Simulation summary

Ga3InSe3S (space group Pm), 2D slab, 1L nanosheet by LDA => conduction band minimum below the vacuum level 4.19 eV
(010)-oriented Zn3HgCdTe5 surface (space group Cm), d_slab = 4.4 Å by PBEsol => conduction band minimum below the vacuum level 3.29 eV
(110)-oriented RhKCs2F6 surface (space group Fm-3m), d_slab = 12.7 Å by vdW-DF3-opt2 => conduction band minimum below the vacuum level 2.75 eV
ScPS4 (space group P-1), sheet, 1 layer by HSE06+D3 => conduction band minimum below the vacuum level 4.14 eV
(010)-oriented ordered PbSe0.5Te0.5 surface (space group Pmn2_1), d_slab = 12.6 Å by PBEsol => conduction band minimum below the vacuum level 3.95 eV
magnesium hafnate (MgHfO3) (space group R-3), (10-11)-oriented surface, d_slab = 8.7 Å by HSEsol => conduction band minimum below the vacuum level 2.36 eV
Sc2Zr2O7 (space group C2/m), (010) surface, 4.4 Å film by r2SCAN => conduction band minimum below the vacuum level 2.35 eV
SrOsO3 (space group C2/m), (001) surface, 4.1 Å film by PBEsol => conduction band minimum below the vacuum level 3.93 eV
Pt3TeS4Se, neutral Te on the Se site (Te_Se) in a sheet, 36 atoms/cell by r2SCAN+rVV10 (remark: doubtful) => conduction band minimum below the vacuum level 4.01 eV
PbSn2Te3 (space group Immm), (100) surface, 11.2 Å film by HSE06 => conduction band minimum below the vacuum level 4.20 eV
(100)-oriented CaHOF surface (space group Pmn2_1), d_slab = 10.6 Å by rVV10 => conduction band minimum below the vacuum level 1.95 eV
(010)-oriented Cu3O2F2 surface (space group P2_1/c), d_slab = 6.0 Å by HSE06 => conduction band minimum below the vacuum level 4.09 eV